## ordered Cd0.75Zn0.25S0.75Te0.25 (space group R3m, #160)
r²SCAN+rVV10 results
ΔE_f: -0.75 eV per atom

## AlTaMg2B8 (space group P6/mmm, #191)
HSE06 results
ΔE_f: -0.34 eV per atom

## Ba7CaCd2 (space group P1)
r²SCAN+D3(BJ) results
ΔE_f: -0.13 eV per atom

## RhNaSSe (space group R3m, #160)
WC results
ΔE_f: -0.73 eV per atom

## ordered ZrNiGe0.5Si0.5 (space group P4mm, #99)
PBEsol results
ΔE_f: -0.89 eV per atom

## CoSrSi (space group P4/nmm, #129)
LDA results
ΔE_f: -0.56 eV per atom

## YRu2P2 (space group I4/mmm)
HSE06 results
ΔE_f: -1.27 eV per atom

## CsAg2Bi (space group Pmmn)
r²SCAN results
ΔE_f: -0.20 eV per atom

## Al2MgGeN4 (space group I-42m, #121)
PBEsol results
ΔE_f: -1.07 eV per atom

## LiH2N (space group P-42_1m, #113)
RPA@r²SCAN results
ΔE_f: -0.48 eV per atom
expt.: LiH2N (I-4): formation enthalpy = -179.6 kJ/mol

## Au2InSb (space group R-3m, #166)
PET-OMAD-S (machine-learned potential) results
ΔE_f: -0.04 eV per atom

## AgGaTe2 (space group I-42d)
optB88-vdW results
ΔE_f: -0.24 eV per atom
expt.: formation enthalpy = -119.6 kJ/mol (298 K, EMF)

## Sr3SeTe2 (space group P-3m1, #164)
PET-MAD-S 1.6 (machine-learned potential) results
ΔE_f: -2.17 eV per atom

## ordered Ga0.75Al0.25Sb0.25P0.75 (space group Pm, #6)
MS-PBEl results
ΔE_f: -0.35 eV per atom

## Ag2GaBSe3S (space group P1)
PBEsol results
ΔE_f: -0.28 eV per atom

## ordered KGa0.5In0.5O2 (space group P2/m, #10)
r²SCAN+D3(BJ)-ATM results
ΔE_f: -1.87 eV per atom

## ordered GeS0.4Se1.2Te0.4 (space group P3m1, #156)
PET-OMat-S (machine-learned potential) results
remark: doubtful: it includes the strain energy of another functional's geometry
ΔE_f: -0.07 eV per atom

## AuBO2 (space group Cc, #9)
LDA results
remark: doubtful: it includes the strain energy of another functional's geometry
ΔE_f: -1.52 eV per atom

## InPd6Sb (space group P-6m2, #187)
MS2 results
remark: doubtful: it includes the strain energy of another functional's geometry
ΔE_f: -0.46 eV per atom

## Hg6S5Se (space group C2/m, #12)
HSE06 results
ΔE_f: -0.03 eV per atom

## In2Ga2As3Sb (space group Cmm2)
HSE06 results
ΔE_f: -0.33 eV per atom

## Zn3Rh2IrZr3 (space group P-62m, #189)
r²SCAN results
ΔE_f: -0.67 eV per atom

## ordered LiCdP0.5As0.5 (space group R3m, #160)
PBEsol results
ΔE_f: -0.46 eV per atom

## K3BAs2 (space group C2/c)
vdW-DF results
ΔE_f: -0.53 eV per atom

## VMgPO2F8 (space group Cm, #8)
SCAN results
remark: doubtful: it includes the strain energy of another functional's geometry
ΔE_f: -2.90 eV per atom

## Fr2KIBr2 (space group C2/m)
PET-MAD-S 1.6 (machine-learned potential) results
ΔE_f: -1.92 eV per atom

## CuGa3Bi2Se2 (space group P-4m2)
PET-OMat-S (machine-learned potential) results
ΔE_f: -0.15 eV per atom

## Hf2Ge (space group I4/mcm)
rev-vdW-DF2 results
ΔE_f: -0.64 eV per atom

## Ra2Rb2S3 (space group C2/m, #12)
HSE06 results
ΔE_f: -1.62 eV per atom

## Ag2GeSSe2 (space group Cmc21)
PBEsol results
ΔE_f: -0.17 eV per atom

## Mg4Cd2S5Se (space group R3m, #160)
vdW-DF3-opt1 results
ΔE_f: -1.24 eV per atom

## PtTiS2Se2 (space group P3m1, #156)
LDA results
ΔE_f: -0.86 eV per atom